Simulation summary

According to HSE06 ΔSCF on r2SCAN+rVV10 geometries, a surface Ga atom (bonded to H and 3 N; 0.1 Å below the adsorbate-free surface's top heavy atom) beside reacted B2H6 (rearranged) on bare GaN(10-10) (coverage 1.01 per nm²) (remark: its lab check passed, but had no case like this; other products may be lower) has a XPS chemical shift of Ga 2p3/2 from the substrate component of 0.96 eV.
At the PBEsol ΔSCF on r2SCAN+rVV10 geometries level, a Ga atom (in C2H6GaO; bonded to O and C, and to 2 O of the surface) of the adsorbed product of the step O-GaMe2* + N2O → O-GaMe(OMe)* + N2 (earlier: GaMe3 binds at O-H and loses Me as CH4) on OH-terminated β-Ga2O3(010) with 5.8 terminal and 5.8 bridging hydroxyls per nm² (areal coverage of 0.73 per square nanometer) (remark: its lab check passed, but had no case like this; the product may have lower forms) shows a XPS chemical shift of Ga 2p3/2 from the substrate component of 0.60 eV.